Computed values

DFT (PBEsol) gives tetragonal Cr₃Si₄ (I4/mmm, tetragonal) a second-order elastic constant C33 of 441.9 GPa, a second-order elastic constant C44 of 215.0 GPa, a Poisson's ratio (Hill) of 0.201, a longitudinal sound speed in the polycrystalline material of 8.894 km s⁻¹, a shear sound speed (polycrystalline) of 5.443 km s⁻¹ and an elastic Debye temperature θ_D of 791.3 K.